- beta-Si3N4, substitutional gallium on the silicon site (Ga_{Si}), charge -1: GGA-PBEsol (remark: its small supercell probably lowers the symmetry) Ga–N interatomic distance (3 closest N neighbours) 1.87 angstrom, spring constant along the Ga–N axis for each of the 3 nearest N atoms 12.2 eV/Å², interatomic distance r(Ga–N) to the 4th closest N atom 1.88 angstrom, Ga–N stretching force constant for the 4th nearest N atom 11.4 eV/Å²